Calculations on a (001) film of AuAg4 (about 10 Å thick ({100} on the underlying cubic axes)) with HSE12+SOC (remark: doubtful) yield a work function of 4.01 eV.

Calculations on a (100) slab of Zr6MoRh (I4/mmm) (11.6 Å thick) with HISS yield a work function of 4.01 eV.

With r2SCAN+SOC, we obtain for a (100)-oriented surface of tetragonal Sr<sub>4</sub>Sb<sub>2</sub>N (I4/mmm) (10.0 Å thick film) a work function of 3.56 eV.

With r2SCAN+D3(BJ), we obtain for the (001) surface of Y2Nb2C3 (C2/m) (10.9 Å film) a work function of 3.69 eV.

Calculations on a (100)-oriented surface of tetragonal GaCuSrN (P4/nmm) (3.7 Å thick film) with rev-vdW-DF2 yield a work function of 2.53 eV.

Calculations on a thin (0001)-oriented layer of In<sub>3</sub>Rh<sub>2</sub> (about 11 Å thick, with cadmium in place of the outermost indium) with r²SCAN yield a work function of 3.95 eV.

Calculations on a (001)-oriented surface of monoclinic Ga<sub>3</sub>La (C2/m) (6.9 Å thick film) with r2SCAN+D4 yield a work function of 4.02 eV.

With HSE06, we obtain for a (101)-oriented surface of tetragonal Ga<sub>2</sub>InTe<sub>4</sub> (I-42m) (16.3 Å thick film) a work function of 5.26 eV.

With TASK, we obtain for a (10-10)-oriented surface of hexagonal Ti<sub>3</sub>Zr<sub>3</sub>SiAs<sub>2</sub> (P-62m) (12.0 Å thick film) a work function of 3.19 eV.

With HISS, we obtain for a (10-10)-oriented surface of trigonal Pd<sub>2</sub>IrTe<sub>6</sub> (P-31m) (6.2 Å thick film) a work function of 5.21 eV.

Calculations on a (010)-oriented surface of monoclinic Co<sub>2</sub>NiSe<sub>4</sub> (C2/m) (3.5 Å thick film) with PBEsol yield a work function of 4.71 eV.

With HSE06, we obtain for a (001)-oriented surface of tetragonal SnTaTi (I4/mmm) (7.3 Å thick film) a work function of 4.17 eV.

Calculations on a (11-20)-oriented surface of rhombohedral ZrScP<sub>2</sub> (R-3m) (5.5 Å thick film) with r2SCAN+SOC yield a work function of 4.01 eV.

Calculations on a (10-10)-oriented surface of heterogenite-3R (HCoO<sub>2</sub>) (4.1 Å thick film) with TM yield a work function of 6.16 eV.

With SOGGA, we obtain for a (100)-oriented surface of tetragonal PtCoZr<sub>4</sub> (I422) (13.0 Å thick film) a work function of 2.96 eV.

Calculations on a thin (001)-oriented layer of Zn<sub>3</sub>Y (about 10 Å thick, with lithium in place of the outermost zinc) with HSE06 yield a work function of 2.57 eV.